Computed values

- AgAl3Cu (space group P2/m, monoclinic), uniaxially strained by +0.5% along [100]: PET-OMat-S (machine-learned potential) energy relative to the unstrained cell 0.095 meV/atom, uniaxial stress, positive in tension 0.379 GPa
- LaGaO3 (space group Imma), +0.75% uniaxial strain along [001]: PBE+D3 energy relative to the unstrained cell 0.530 meV/atom, uniaxial stress, positive in tension 1.881 GPa
- alpha-chromium sesquioxide, (11-20)-plane biaxial strain: +0.5%: rigid-ion Morse (force field) energy relative to the unstrained cell 0.606 meV/atom, mean in-plane stress, positive in tension 1.956 GPa
- Sr2CuO2I2, sheet, +0.5% biaxial strain in its plane: PBE+D3(BJ) energy relative to the unstrained cell 0.498 meV/atom, mean in-plane stress, positive in tension 0.667 N/m
- AsBaLi (space group P-6m2, hexagonal), (0001) in-plane biaxial strain of +2.4%, no out-of-plane cell relaxation: SevenNet-l3i5 (machine-learned potential) energy relative to the unstrained cell 7.688 meV/atom, mean in-plane stress, positive in tension 1.732 GPa
- mercury(II) sulfide (HgS) (space group P63mc, hexagonal), (10-10)-plane biaxial strain: -0.5%: Stillinger-Weber (force field) energy relative to the unstrained cell 0.408 meV/atom, mean in-plane stress, positive in tension -0.509 GPa
- S3SeSn2 (space group Imm2, orthorhombic), (001) in-plane biaxial strain of +1.5%, no out-of-plane cell relaxation: PET-OMat-S (machine-learned potential) energy relative to the unstrained cell 2.793 meV/atom, mean in-plane stress, positive in tension 1.131 GPa
- Zr7P4O8 (space group P-1), +1.5% uniaxial strain along [010]: DFT (r2SCAN) energy relative to the unstrained cell 1.125 meV/atom, uniaxial stress, positive in tension 1.597 GPa
- InN4Sc2Y (space group I-4m2, tetragonal), uniaxially strained by -2% along [001]: DFT (LDA) energy relative to the unstrained cell 5.026 meV/atom, uniaxial stress, positive in tension -6.893 GPa
- Mg3O4Zn (space group Pm-3m, cubic), +1.2% [001]/[110] shear strain: DFT (r2SCAN) energy relative to the unstrained cell 0.592 meV/atom, shear stress 1.675 GPa
- N8Nb4Ta3Zr (space group P3m1, trigonal), (0001)-plane biaxial strain: +1%: PET-MAD-S 1.6 (machine-learned potential) energy relative to the unstrained cell 4.042 meV/atom, mean in-plane stress, positive in tension 5.906 GPa
- rocksalt lanthanum monoarsenide, (001)-plane biaxial strain: -3.6%: DFT (r2SCAN) energy relative to the unstrained cell 49.10 meV/atom, mean in-plane stress, positive in tension -7.958 GPa
- cubic cobalt monogermanide, +3.6% [001]/[110] shear strain: PET-OMat-S+D3(BJ) (machine-learned potential) energy relative to the unstrained cell 4.510 meV/atom, shear stress 3.348 GPa
- Na2NbO6Ta (space group R3, rhombohedral), (0001)-plane biaxial strain: -1%: DFT (PBE) energy relative to the unstrained cell 2.566 meV/atom, mean in-plane stress, positive in tension -2.879 GPa
- As2Ga2InSb (space group P3m1, trigonal), uniaxially strained by +2.4% along [1-100]: PBE+D3(BJ) energy relative to the unstrained cell 3.507 meV/atom, uniaxial stress, positive in tension 1.598 GPa
- GeRu2Si (space group P21, monoclinic), (001)-plane biaxial strain: +0.5%: PET-OMat-S (machine-learned potential) energy relative to the unstrained cell 0.463 meV/atom, mean in-plane stress, positive in tension 1.040 GPa